Computed values

When ZrGa2-type TiAl2 is calculated with PBEsol+DMFT, the largest lasting moment of a d shell in the paramagnet is 0.131 μB, the largest instantaneous moment of a d shell is 1.649 μB and the mass enhancement of the quasiparticles is 1.154.
When TiVO4 (Pmn21) (using the VWO4 cell parameters) is calculated with HSE06, the largest spin moment on one atom is 0.897 μB.
We ran SevenNet-0+D3(BJ) (machine-learned potential) on AgGaCl4 (P-1) and found that its volume is 27 Å³ per atom.
When Ta2Cr (I4/mmm) (+1% uniaxial strain along [110]) is calculated with MACE-MPA-0 (machine-learned potential), the energy relative to the unstrained cell is 0.988 meV/atom and the uniaxial stress, positive in tension is 1.995 GPa.